First-principles data

HSE06 run on ZnKAs (P4/nmm) (remark: doubtful: two programs disagree under PBEsol) finished: unit-cell parameter c = 7.872 Å
PET-OMat-S (machine-learned potential) run on PdTiZr (P4/nmm) (remark: doubtful: it relaxed to a cell whose proportions differ from the given one's by over 8%; without LO-TO splitting) finished: highest Γ-point phonon frequency = 284 cm^-1